Calculated properties

- La4Se3S5 (P1): GAM theoretical band gap 0.71 eV
- Al4 Ca2 Ga3 Zn1 (P-4m2, no. 115), Sn(Ga) defect (4-fold site), site fraction 1/12: GGA-PBEsol density of states within about 0.4 eV of the Fermi level 0.258 states/eV per atom
- La3Pt2In3 (P-62m), (10-10) surface, 6.7 Å film: HSE (remark: doubtful: it includes the strain energy of another functional's geometry) surface energy 1.11 J/m2
- Pt1 Se2 (R-3m, no. 166), isolated sheet, 3 monolayers: rev-vdW-DF2 ionization energy 5.37 eV
- Fe1 Ir4 Zn1 (P4/mmm, no. 123), (101) facet, slab thickness = 10.5 Å: GGA-PBEsol (remark: not the ground state) density of states within about 0.2 eV of the Fermi level 1.061 states/eV per atom, spin polarisation near the Fermi level 4.58 %, largest spin moment on one atom 2.394 μB
- Mg2SnSiP4 (I-4): TASK hole mass (harmonic mean over directions) 0.501 m_e
- Au2 Bi1 Y2 (P4/mbm, no. 127), (100) facet, slab thickness = 11.8 Å: EV93 work function 3.15 eV
- SnMoTe4 (P-6m2), neutral Sn vacancy, 24-atom cell, from the pure elements: r2SCAN+rVV10 (remark: doubtful) formation energy 0.23 eV
- ordered Mg0.25Zn0.25Cd0.25Hg0.25Te (I-4, no. 82): r²SCAN volume 33.0 Å³/atom
- Ir1 La2 Pd1 (Fm-3m, no. 225), (110) facet, slab thickness = 5.0 Å: HSE theoretical band gap 0.00 eV
- Cr2 Mn1 V1 (F-43m, no. 216): r²SCAN (remark: doubtful: the run may have ended in a false, metastable or unconverged electronic or spin state) spin polarisation near the Fermi level 19.97 %
- HfNb2TiO8 (Pmm2), neutral Nb vacancy (site 1 of 2), 24-atom cell: GGA-PBEsol density of states within about 0.4 eV of the Fermi level 0.483 states/eV per atom
- ordered In0.25Al0.75As0.125Sb0.875 (P3m1, no. 156), S(Sb) defect (site 6 of 7), site fraction 1/28: GGA-PBEsol (remark: doubtful: the moment doesn't fit the electron count, so bands are partly filled on this k-mesh) net spin moment of the cell 0.556 μB, largest spin moment on one atom 0.035 μB
- Co2 Cr1 Fe1 (I-4m2, no. 119), (100) facet, slab thickness = 6.9 Å: MEAM (force field) surface energy 2.11 J/m2
- Pd8 Ti1 (I4/mmm, no. 139), (001) facet, slab thickness = 7.7 Å: GGA-PBEsol work function 4.94 eV
- Cr2 W3 (P4/mmm, no. 123), (110) facet, slab thickness = 4.3 Å: r2SCAN+rVV10 (remark: doubtful: it includes the strain energy of another functional's geometry) surface energy 3.66 J/m2
- Ag3 In1 Sn2 (Cmcm, no. 63), (010) facet, slab thickness = 8.5 Å: HSEsol (remark: doubtful: it includes the strain energy of another functional's geometry) surface energy 0.86 J/m2
- Ta1 W7 (P-4m2, no. 115), V(W)^× defect (site 3 of 3), calculated in a cell of 32 atoms: r2SCAN+SOC density of states within about 0.4 eV of the Fermi level 0.530 states/eV per atom
- Au (R-3m, no. 166), (0001) facet, slab thickness = 7.1 Å: r²SCAN mean distance to the nearest neighbour 2.890 Å, distance between the film's outermost nuclei 4.844 Å, shortest distance between two atoms 2.890 Å
- Ag1 Pt2 Sn4 (R-3m, no. 166), Al(Sn) defect (4-fold site), site fraction 1/16: HSE substitution energy -0.73 eV
- Pd5 Se1 (C2/m, no. 12), (010) facet, slab thickness = 6.5 Å: HSE (remark: doubtful: it includes the strain energy of another functional's geometry) surface energy 0.96 J/m2
- Co2 Fe2 Ga2 Ir1 Ni1 (P-4m2, no. 115): GGA-PBEsol density of states within about 0.4 eV of the Fermi level 0.692 states/eV per atom, spin polarisation near the Fermi level -44.48 %, largest spin moment on one atom 2.808 μB
- Au1 In1 Y1 (P-62m, no. 189), (10-10) facet, slab thickness = 6.6 Å: MVS (remark: doubtful) density of states within about 0.2 eV of the Fermi level 1.075 states/eV per atom
- Fe1 Mn2 Ni4 Pd4 Pt1 (P1, no. 1): r2SCAN+rVV10 density of states within about 0.4 eV of the Fermi level 0.543 states/eV per atom, spin polarisation near the Fermi level -45.33 %, largest spin moment on one atom 4.007 μB
- PbHg4Se5 (Imm2), (100) surface, 6.6 Å film: HSE surface energy 0.16 J/m2
- ScZrN2 (P4/mmm), W substituting for Sc, 25% W: MS0 density of states within about 0.4 eV of the Fermi level 0.282 states/eV per atom
- Sr3Ca4, (101) film, about 9 Å thick ({710} on the underlying cubic axes): r²SCAN theoretical band gap 0.00 eV
- In2Al3N5 (C2), Ga substituting for Al (site 1 of 2), 1 in 9: LC-ωPBE theoretical widest gap near the Fermi level 8.364 eV, theoretical gap between filled and empty levels 8.364 eV
- O2 Si1 (P2_1/c, no. 14): r2SCAN0 theoretical widest gap near the Fermi level 8.747 eV, theoretical gap between filled and empty levels 8.747 eV; vs lab value: O2 Si1 (phase not stated): band gap = 9.0 eV (indirect)
- Ta3 W5 (Im-3m, no. 229): r²SCAN density of states within about 0.4 eV of the Fermi level 0.540 states/eV per atom
- Nb2Te3 (P21/m), neutral Nb vacancy (8-fold site), 30-atom cell, Te-rich: GGA-PBEsol (remark: doubtful: it relaxed to a cell whose proportions differ from the given one's by over 8%) formation energy 0.16 eV
- alpha-CaF2, Ba(Ca) defect, Ba doping level: 25%: HSE lattice constant a 5.669 Å, mean distance from the doped site to its 8 nearest neighbours 2.576 Å, change in volume per atom 11.44 %